Compound  Symmetry  Case  Method  Remark  Result
In$_{3}$Ir  P4$_{2}$/mnm  r2SCAN structure  r2SCAN with spin–orbit coupling  -  ballistic-limit conductance per cross-sectional area, current crossing the (001) plane 0.162 ×10¹⁵ S/m²; ballistic-limit conductance per cross-sectional area, current crossing the (100) plane 0.133 ×10¹⁵ S/m²; ballistic-limit conductance per cross-sectional area, current crossing the (110) plane 0.129 ×10¹⁵ S/m²; ballistic-limit conductance per cross-sectional area, current crossing the (101) plane 0.143 ×10¹⁵ S/m²; ballistic-limit conductance per cross-sectional area, current crossing the (111) plane 0.142 ×10¹⁵ S/m²
C$_{2}$LuNi  Amm2  -  GGA-PBEsol  not checked against measurements; the lattice has imaginary phonons at 295 K in one or more functionals  ballistic-limit conductance per cross-sectional area, current crossing the (001) plane 0.206 ×10¹⁵ S/m²; ballistic-limit conductance per cross-sectional area, current crossing the (100) plane 0.589 ×10¹⁵ S/m²; ballistic-limit conductance per cross-sectional area, current crossing the (010) plane 0.264 ×10¹⁵ S/m²; ballistic-limit conductance per cross-sectional area, current crossing the (110) plane 0.475 ×10¹⁵ S/m²; ballistic-limit conductance per cross-sectional area, current crossing the (101) plane 0.517 ×10¹⁵ S/m²; ballistic-limit conductance per cross-sectional area, current crossing the (011) plane 0.245 ×10¹⁵ S/m²
LuTe3  Cmcm  r2SCAN structure, axes a < c < b  HSE  without dispersion, so weakly bound layers or chains may lie too far apart  ballistic-limit conductance per cross-sectional area, current crossing the (001) plane 0.502 ×10¹⁵ S/m²; ballistic-limit conductance per cross-sectional area, current crossing the (100) plane 0.501 ×10¹⁵ S/m²; ballistic-limit conductance per cross-sectional area, current crossing the (010) plane 0.0222 ×10¹⁵ S/m²; ballistic-limit conductance per cross-sectional area, current crossing the (110) plane 0.495 ×10¹⁵ S/m²; ballistic-limit conductance per cross-sectional area, current crossing the (101) plane 0.419 ×10¹⁵ S/m²; ballistic-limit conductance per cross-sectional area, current crossing the (011) plane 0.495 ×10¹⁵ S/m²
AgSr  Pnma  r2SCAN structure, axes b < c < a  LAK  -  ballistic-limit conductance per cross-sectional area, current crossing the (111) plane 0.347 ×10¹⁵ S/m²